Computed values

diamond cubic Si in Fd-3m, Ge on Si's site next to Zn on Si's site, charge +1, spin 3/2, about C3v symmetry | DD-PBE0 on HSE06 geometries (remark: the ground state is unsure; probably depends on the cell's size; sensitive to the k-mesh) | sum of Ge atomic spin populations 0.22 electrons | sum of Si atomic spin populations 2.49 electrons | sum of Zn atomic spin populations 0.29 electrons
hexagonal GeO$_2$, Vac$_{\mathrm{O}}$-Vac$_{\mathrm{O}}$, charge -1, spin 1/2, about C2 symmetry | PBEsol on HSE06 geometries | sum of Ge atomic spin populations 0.60 electrons | sum of O atomic spin populations 0.40 electrons
α-quartz SiO$_2$, Ge$_{\mathrm{Si}}$, charge -1, spin 1/2, about C1 symmetry | HSE06 hybrid DFT (remark: a lower, rearranged state exists) | sum of Ge atomic spin populations 0.45 electrons | sum of O atomic spin populations 0.53 electrons | sum of Si atomic spin populations 0.02 electrons
β-Si3N4 in P63/m, Ge on Si's site next to a vacancy of Si, charge -1, spin 1/2, about C1 symmetry | r2SCAN on HSE06 geometries | sum of Ge atomic spin populations 0.00 electrons | sum of N atomic spin populations 0.99 electrons | sum of Si atomic spin populations 0.01 electrons
zinc-blende SiGe in F-43m, vacancy of Ge, an ordered alloy, charge -3, spin 1/2, about C2v symmetry | r2SCAN on HSE06 geometries (remark: a lower, rearranged state exists; the state is in doubt) | sum of Ge atomic spin populations 0.37 electrons | sum of Si atomic spin populations 0.63 electrons
monoclinic ZrO$_2$ in P2$_1$/c, no. 14, Ge$_{\mathrm{Zr}}$, charge +1, spin 1/2, about C1 symmetry | HSE06 hybrid DFT | sum of Ge atomic spin populations 0.00 electrons | sum of O atomic spin populations 1.04 electrons | sum of Zr atomic spin populations -0.04 electrons
bixbyite In2O3 in Ia-3, Ge on In's site next to N on O's site, charge +3, spin 1/2, on the In site with 6 O at a mean 2.19 Å, about C1 symmetry | PBEsol on HSE06 geometries | sum of Ge atomic spin populations 0.00 electrons | sum of In atomic spin populations 0.03 electrons | sum of N atomic spin populations 0.64 electrons | sum of O atomic spin populations 0.34 electrons